Simulation summary

[LDA] manganese monoxide (MnO) (I-4m2, #119), biaxially strained by +0.75% in the (001) plane: magnetic moment per atom = 0.00 Bohr magnetons per atom
[LDA] CoFeMnNi (Pmmm, #47), +2% [100] uniaxial strain: magnetic moment per atom = 1.00 Bohr magnetons per atom [experiment: unstrained CoFeMnNi (fcc, Fm-3m): saturation moment per atom = 0.19 μB (as-cast, not at 0 K)]
[PBEsol] Co3Fe2Ni3 (Pmc2_1, #26): magnetic moment per atom = 1.46 Bohr magnetons per atom
[PBEsol] Ag2MnS4Sn (I-42m, #121), biaxially strained by -1% in the (001) plane: magnetic moment per atom = 0.62 Bohr magnetons per atom
[PBE] AlO6Pr2Ti (R-3, #148): magnetic moment per atom = 0.50 Bohr magnetons per atom
[PBE] O8Ta3V (P2/m, #10), biaxially strained by +2% in the (001) plane: magnetic moment per atom = 0.23 Bohr magnetons per atom
[PBE+U] β-nickel pyroarsenate: magnetic moment per atom = 0.00 Bohr magnetons per atom
[LDA (VWN)] CdCl2-type nickel(II) chloride, biaxially strained by +1% in the (0001) plane: magnetic moment per atom = 0.67 Bohr magnetons per atom